{"formula": "amorphous SiO2 with 4.1 OH per nm²", "case": "reaction O-H* + Ru(dmpd)2 → O-Ru(dmpd)* + Hdmpd (Ru(dmpd)2 = bis(2,4-dimethylpentadienyl)ruthenium) at a full inhibitor layer of acetic acid (bound by AcOH + OH* → C2H3O2* + H2O; 3.4 per nm²), 1.45 nm² cell, gas at 10 Pa", "xc": "transition-state theory on rev-vdW-DF2//r²SCAN+rVV10", "remark": "not checked against measurements; from a constrained structure, not a true saddle; one patch of a glass that a learned potential made; the slab has a lower form; with estimated vibrations", "activation energy for reaction out of the adsorbed state from the Arrhenius equation at 250 °C [eV]": 1.52, "base-10 logarithm of the unimolecular rate constant from the adsorbed state in s⁻¹ at 250 °C": -1.2, "base-10 logarithm of the reverse rate coefficient in s⁻¹ at 250 °C": 10.5, "log10 of the reaction probability at 250 °C": -14.7}
{"formula": "gaseous AlMe2F⁻", "case": "doublet, anion of: fluorodimethylaluminium", "xc": "ωB97X-D3(BJ)", "remark": "the ion is at best metastable", "r(Al-C) (center to ligand) [angstrom]": 2.008, "distance between Al and F [angstrom]": 1.725, "C–Al–C angle [degrees]": 112, "C-Al-F bond angle [degrees]": 109}
{"formula": "non-crystalline TiO₂ with 4.1 surface OH groups per square nanometer", "case": "reaction O-H* + Mo(MeCp)(CO)2(NO) → O-Mo(CO)2(NO)* + MeCpH (Mo(MeCp)(CO)2(NO) = dicarbonyl(methylcyclopentadienyl)(nitrosyl)molybdenum), 1.46 nm² slab cell, gas phase at 10 Pa", "xc": "transition-state theory on optB88-vdW//r²SCAN+rVV10", "remark": "r2SCAN+rVV10 missed its lab check on sticking probabilities; one patch of a glass that a learned potential made", "log10 of the net turnover frequency in s⁻¹ at 150 °C, neglecting competing reactions": -2.1, "log10 of the net turnover frequency in s⁻¹ at 250 °C, neglecting competing reactions": -1.2, "log10 of the net turnover frequency in s⁻¹ at 350 °C, neglecting competing reactions": -0.7, "log10 of the net turnover frequency in s⁻¹ at 450 °C, neglecting competing reactions": -0.6}
{"formula": "a free-standing (-101) film of 8 cation layers cut from monoclinic (P21/c) HfO2", "case": "with 3 × (O replaced by 2 F) on each face per 35 Å² cell", "xc": "one-shot HSE06 on r²SCAN+rVV10 orbitals and geometries", "remark": "this method missed its lab check; the k-mesh can miss a band edge", "depth of the bulk valence band maximum below the average of the two surface vacuum levels [eV]": 9.18}
{"formula": "amorphous phase of In-Ga-Zn-O with 2:2:1 cation stoichiometry", "case": "O atom (bonded to 1 Ga and 2 Zn; to 2 Ga and 2 Zn without the defect; 3.03 Å from the defect) at interstitial H (charge -1; as H on metal; nearest metals Ga at 1.6 Å, Ga at 2.4 Å, Zn at 2.5 Å, Zn at 3.0 Å and In at 3.5 Å)", "xc": "r2SCAN", "remark": "not checked against measurements; a learned potential made the glass; usually not the lowest form at this charge; includes a lasting rearrangement of the glass; without the cell's charged background, about 0.2 eV higher per unit of positive charge; with the core hole its sign may differ", "initial-state O 1s core-level binding energy shift relative to the O average in the defect-free film [eV]": -0.63, "initial-state O 1s core-level binding energy shift relative to the same atom in the defect-free structure [eV]": -0.06}
{"formula": "InGaZnO4", "sg": "P2/m", "case": "interstitial N, Ga and Zn ordered in rows, charge +2, spin 1/2, about Cs symmetry, nucleus: Ga with 5 O at 1.83 to 2.09 Å, 2.47 Å from the atom with the most spin", "xc": "HSE06", "remark": "the sign means little, as η is near 1", "e²qQ/h for ⁶⁹Ga [MHz]": -36.2, "electric field gradient asymmetry parameter": 0.94}
{"formula": "gas-phase dissociation GaHMeCl → GaHMe + Cl", "xc": "r²SCAN-D4//ωB97X-D3(BJ)", "remark": "not checked against measurements", "dissociation energy at 0 K [eV]": 4.62}
{"formula": "Br adsorbed on clean Cu(100), coverage 11.8 nm⁻²", "case": "1.01 nm² slab cell", "xc": "r²SCAN+rVV10", "remark": "a rebuilt layer, which a real surface needn't reach", "⟨q_Bader⟩ before modification, lifted surface Cu bonded to 3 added Br [e]": -0.02, "average Bader atomic charge after the modification, for lifted surface Cu bonded to 3 of the added Br [e]": 0.60, "pre-modification mean bond distance of intact back bonds to Cu for lifted surface Cu coordinated by 3 added Br [angstrom]": 2.517, "post-modification mean bond distance of intact back bonds to Cu for lifted surface Cu coordinated by 3 added Br [angstrom]": 2.550}
{"formula": "Au", "sg": "Fm3̄m", "case": "H–vacancy complex, equilibrium vacancies, 1 bar H₂, compound formation excluded", "xc": "PBEsol on rescaled r²SCAN geometries", "remark": "not checked against measurements", "log10 of the hydrogen solubility (atoms per host atom) at 100 °C": -15.6, "log10 of the hydrogen solubility (atoms per host atom) at 400 °C": -9.7, "log10 of the hydrogen solubility (atoms per host atom) at 800 °C": -7.0}
{"formula": "F-terminated Si(100)-(2×1) (one F per dimer atom)", "case": "O atom (bonded to Mo, and to Si of the surface) of intact adsorbed MoO2Cl2, surface concentration Γ = 0.85 nm⁻²", "xc": "r²SCAN ΔSCF on r²SCAN+rVV10 geometries", "remark": "its lab check passed, but had no case like this; a bond of the surface opens; less sure, as electrons probably drifted into a level that the hole pulls down", "O 1s core ionization energy (relative to the vacuum level of the surface with no adsorbate, calibrated using one experimental peak) [eV]": 536.84}
{"formula": "a regular Ga-O bond near the interface of amorphous HfO2 on amorphous InGa3Zn2O8", "case": "1.6 Å into the amorphous InGa3Zn2O8 from interface 2, total charge 0, reaction: among the atoms of Ga-O + H2, a step that breaks Ga-O, In-O, In-O, Hf-O, Hf-H and H-H and forms In-H, O-Hf and O-H", "xc": "RPBE", "remark": "one path at one site in one model; a more direct path may be much lower; not checked against measurements", "energy of the transition state with respect to the neutral site plus free H₂ [eV]": 2.69}
{"formula": "initially clean Ge(100)-p(2×2) with buckled dimers after adsorption of 3.1 HF molecules per nm²", "case": "1.28 nm² slab cell", "xc": "r²SCAN+rVV10", "mean QTAIM (Bader) atomic charge of added H bonded to 1 Ge [e]": -0.26, "r(H-Ge), average bond length for added H atoms bonded to 1 Ge [angstrom]": 1.530}
{"formula": "reaction IrCp(CO)2* + O* → Ir(CO)2* + cyclo[CH(O)CHCHCHCH]* on Ir(111)", "xc": "optB88-vdW//rev-vdW-DF2", "remark": "the same calculation in rev-vdW-DF2 missed its lab check; the saddle is only one stage's, and another may be higher; DFT didn't follow the whole path", "transition-state energy relative to the separately adsorbed reactants [eV]": 1.35}
{"formula": "baddeleyite (ZrO₂)", "case": "magnesium dopant on a zirconium site, charge -1, spin 1/2, about C1 symmetry, nucleus: O with 3 Zr at 2.05 to 2.20 Å, 2.71 Å from the atom with the most spin", "xc": "r²SCAN on HSE06 geometries", "remark": "this charge is never the stable one", "local spin population from Voronoi analysis [electrons]": 0.063}
{"formula": "cluster of 3 W atoms on a single layer of 1T-HfS₂", "case": "adsorbed without reacting with the surface", "xc": "PBEsol", "remark": "the same calculation in r2SCAN+rVV10 missed its lab check; rests on an intact structure that is metastable against reacting with the surface", "energy of the heaped or upright form less the flat-lying form [eV]": -0.34}
{"formula": "gaseous SeMe(SiH3)⁺", "case": "doublet, cation of: methyl(silyl)selenium", "xc": "ωB97X-D3(BJ)", "q_Hirshfeld(Se) [e]": 0.43, "net Hirshfeld charge on the Me ligand [e]": 0.21, "Hirshfeld charge on SiH3 [e]": 0.36, "Hirshfeld spin population on the Se atom": 0.86, "Hirshfeld spin population on the methyl ligand": 0.08, "Hirshfeld spin population on the SiH₃ ligand": 0.06}
{"formula": "crystalline germanium (Fd-3m) doped to 1.4×10²¹ cm⁻³ with substitutional gallium (3.12 atomic percent)", "case": "periodic dopants in charge state q = 0, undoped lattice parameters from r2SCAN, w/o SOC, CB edge taken as E_c(L)", "xc": "LAK on r²SCAN geometries", "remark": "the same calculation in HSE06 missed its lab check", "calculated doping-induced band gap change between the host-like band edges [eV]": -0.044}
{"formula": "gaseous La(CF3)2", "case": "name: bis(trifluoromethyl)lanthanum", "xc": "ωB97M-V//ωB97X-D3(BJ)", "remark": "the neutral has a lower form", "E(cation, rearranged minimum) − E(cation, neutral geometry) [eV]": -1.77, "change in anion energy upon optimization from the neutral structure (anion rearranges) [eV]": -2.01}
{"formula": "reaction RhO(hfac)* → Rh(hfac)* + O* on Rh(211)", "case": "hfac: hexafluoroacetylacetonate", "xc": "harmonic transition-state theory on RPBE//rev-vdW-DF2", "remark": "the barrier may be far too high, as the path may not begin at the reactant's lowest pose; no saddle was found on the path", "log10(k_f/s⁻¹) at 200 °C": 9.2, "log10(k_f/s⁻¹) at 300 °C": 10.0, "log10(k_f/s⁻¹) at 400 °C": 10.7, "log10 of the reverse rate constant in s⁻¹ at 300 °C, per site at unit coverages": 6.5}
{"formula": "gas-phase dissociative ionization e⁻ + iPr-fmd → (CH3)2CHNCH⁺ + NiPr + 2 e⁻", "case": "parent molecule: the neutral radical of the N,N'-diisopropylformamidinato ligand", "xc": "r²SCAN-D4//ωB97X-D3(BJ)", "remark": "not checked against measurements", "E_th (thermochemical, 0 K) [eV]": 9.77}
{"formula": "[Cd(H₂PO₄)(H₂O)₅]⁺(aq)", "case": "octahedral, singlet, ligand bound by 1 phosphoryl O, protonated at phosphoryl O ×2; ligand, in any protonation state: phosphate", "xc": "B3LYP-D4/C-PCM with no outer waters", "O–H distance for the bond involving the most positive hydrogen atom [angstrom]": 0.973, "zero-point energy correction [kJ mol⁻¹]": 420.2, "coordination number of Cd": 6}
{"formula": "elementary step CH₃CHNCH₃* → CH₃CNCH₃* + H* on the Si-terminated (011) surface of MnP-type RhSi (axes b < a < c)", "xc": "rev-vdW-DF2", "remark": "not checked against measurements", "surface reaction energy ΔE, each adsorbate in its own cell [eV]": 0.00}
{"formula": "bare Ru(0001)", "case": "reaction Ru(chd)(CO)3 → Ru(chd)(CO)2* + CO* (Ru(chd)(CO)3 = tricarbonyl(1,3-cyclohexadiene)ruthenium) at a full inhibitor layer of 3-hexyne (bound by hexyne → C6H9* + ½ H2; 3.2 per nm²), 1.57 nm² cell", "xc": "optB88-vdW//r²SCAN+rVV10", "remark": "not checked against measurements; a higher saddle may lie on the way; from a constrained structure, not a true saddle", "E_TS relative to the separated reactants [eV]": 1.09, "E_TS − E_IS, with the adsorbed state as initial state (IS) [eV]": 1.69, "change in transition-state energy due to the inhibitor (inhibited − uninhibited, most favorable site on each) [eV]": 4.32}
{"formula": "Ti2AlN", "sg": "P63/mmc", "case": "Al migration by the vacancy mechanism, self-diffusion", "xc": "PBEsol on r²SCAN geometries", "remark": "not checked against measurements; activation energies built on it missed their lab check", "activation energy for migration within the (001) plane [eV]": 0.76}